GeGaAsS [P3m1]
functional: r2SCAN+rVV10
remark: doubtful: it includes the strain energy of another functional's geometry
E_f: -0.41 eV atom⁻¹

Zr3Hf2AlC2 [P3m1]
functional: HSE
calculated VBM–CBM gap: 0.00 eV

Cs3RbTe2 [P-4m2], at 0.5 GPa
functional: GGA-PBEsol
static k value: 5.9

Nb6VZn [I4/mmm]
functional: PET-OMat-S (machine-learned potential)
frequency of the lowest Γ-point optical mode (negative values denote imaginary frequencies): 80.87 cm^-1

Au3In [Pmmn], -3% uniaxial strain along [001], other dimensions held
functional: r²SCAN
N(E) within ~0.2 eV of EF: 0.302 states/eV per atom

Ca4N2ClI [P-6m2], -1% uniaxial strain along [11-20]
functional: GGA-PBEsol
cell volume per atom: 20.1 Å^3/atom

Au2Ni3Sn2 [R-3m]
functional: r²SCAN
cell parameter a: 4.320 Å
cell length c: 20.40 Å
crystal density: 12.20 g/cm3
average nearest-neighbour interatomic distance: 2.585 Å

NiPtBr6 [R-3]
functional: HSE
remark: not the ground state; doubtful
directional harmonic mean hole mass ⟨1/mh*⟩⁻¹: 0.846 m₀

MgCaTe2 [P4/mmm]
functional: mTASK
directional harmonic mean hole mass ⟨1/mh*⟩⁻¹: 0.375 m₀

Y2In3Ga3Sb8 [P3m1]
functional: mTASK
remark: doubtful: the gap is so narrow that the bands may be crossed or inverted
calculated VBM–CBM gap: 0.13 eV

strontium aluminate [P2_1/m]
functional: r2SCAN+rVV10
remark: doubtful
directional harmonic mean hole mass ⟨1/mh*⟩⁻¹: 1.051 m₀

KNa2CuO2 [I4/mmm]
functional: GGA-PBEsol
E_f: -1.11 eV atom⁻¹

La2CdCuSi2 [P-6m2]
functional: MACE-MPA-0 (machine-learned potential)
shear modulus (VRH average): 40.31 GPa
isotropic Young's modulus in the Voigt–Reuss–Hill (VRH) scheme: 100.4 GPa
c11: 141.4 GPa
c12: 45.90 GPa
c13: 42.58 GPa
c33: 74.62 GPa

HfTi2Rh2NiAl3 [Amm2]
functional: GGA-PBEsol
Debye temperature derived from elastic moduli: 424.4 K

ZrPtAg [I4mm]
functional: HSE
c13: 99.22 GPa
c33: 235.9 GPa
c44: 67.24 GPa
polycrystalline Poisson's ratio ν (Hill average): 0.319

CuAuTe2 [P3m1]
functional: GGA-PBEsol
c13: 59.23 GPa
c33: 117.0 GPa
c44: 12.27 GPa
isotropically averaged Drude plasma energy: 4.760 eV
basal-plane Drude plasma energy ħω_p: 4.991 eV
Drude plasma frequency for light polarized along c: 4.262 eV